Crystal & System & Theory & Remark & Result \\
\hline
amorphous SiO2 with 1.4 free OH per nm² & etch step (*O)3Si(OH) + HF(g) + HF(g) → (*O)3SiF + HF(g) + H2O(g) (HF replacing OH, with a second HF as the proton's relay), at the Si that starts bonded to O at 1.62, O at 1.64, O at 1.64 and O at 1.66 Å, whose 1.62 Å bond breaks, 1.45 nm² cell & HSE06-D3(BJ)//r2SCAN+rVV10 & r2SCAN+rVV10 missed its lab check on barriers; one patch of a glass that a learned potential made; one site of one small amorphous model; other bonds change too; the surface is metastable, as it has a lower form & activation barrier relative to the adsorbed reactants 1.03 eV \\
β-Si3N4(0001) surface with 6.0 NH2/nm² and 6.0 NH/nm² & reaction N-SiH2Me* + NH3 → N-SiHMe(NH2)* + H2 (co-reactant's ligand exchange; following N-H* + SiH3Me → N-SiH2Me* + H2; the grafted Si is bonded to one NH of the surface), 1.50 nm² cell & RPBE//r2SCAN+rVV10 & r2SCAN+rVV10 missed its lab check on barriers & energy barrier relative to the adsorbed reactants 1.65 eV; ΔE_TS (vs. separated reactants) 1.75 eV; reverse barrier from the adsorbed products 1.91 eV; effective barrier with desorption included (largest climb from any state to a later one along the reaction path) 1.75 eV \\